First-principles data

r²SCAN run on Mn3Sc3Se8 (R-3m) finished: net spin moment = 0.0 μB per atom
r2SCAN+rVV10 run on Ba2BiMgS5 (Cmc21) finished: density of states at the Fermi energy including spin-orbit interaction = 0.50 per eV per atom